At the r2SCAN level, Ta2MoSi6 (C222, no. 21) shows a shear modulus μ of 159 GPa, a Young modulus of 377 GPa, a Poisson's ratio ν of 0.19, a theoretical density of 8.23 g/cm3, a bulk modulus B of 201 GPa and an A^U of 0.05.
At the r2SCAN level, pyrochlore Er2Ru2O7 shows a shear modulus μ of 100 GPa, a Young modulus of 260 GPa, a Poisson's ratio ν of 0.30, a theoretical density of 8.41 g/cm3, a bulk modulus B of 216 GPa and an A^U of 0.01.